First-principles data

Task: estimate the DFT-r2SCAN result for Rb3K2AuSb2 [R-3m].
Answer: hole mass (harmonic mean over directions) 0.938 m_e

Task: estimate the vdW-DF-cx result for Co2Pt2NiAl5 [Amm2].
Answer: magnetic moment 0.1 μB per atom

Task: estimate the DFT-r2SCAN result for orthorhombic B3AlSb4 [Amm2].
Answer: shear modulus (Hill average) 60.65 GPa, Young's modulus (Hill average) 146.3 GPa, Poisson's ratio (Hill average) 0.206, Vickers hardness (empirical estimate) 9.159 GPa and longitudinal speed of sound in a polycrystal 5.511 km/s

Q: What does DFT (LDA) give for YCu2Sn2 [P4/nmm] (-2% biaxial strain in the (001) plane)?
A: The computed band gap is 0.0 eV.

Task: estimate the DFT-r2SCAN result for cubic lanthanum copper antimonide (La3Cu3Sb4) [I-43d] (at 6 GPa).
Answer: median energy of the optical transitions 2.510 eV

Q: What does BEEF-vdW give for monoclinic ordered Hf0.5Ti0.5Se2 [C2] (remark: doubtful: it includes the strain energy of another functional's geometry)?
A: The energy relative to the C2/m order is -0.938 meV/atom.

Q: What does DFT-PBEsol give for orthorhombic SrGe2Se3 [Immm]?
A: The formation energy is -0.8 eV per atom.

Q: What does DFT-HSE06 give for monoclinic ordered Ta1.5Nb0.5O5 [Cm]?
A: The lattice constant a is 7.666 Å, the lattice constant b is 7.694 Å, the lattice constant c is 6.789 Å, the density is 6.882 g/cm³, the mean distance to the nearest neighbour is 1.925 Å and the β of the conventional cell is 106.5 °.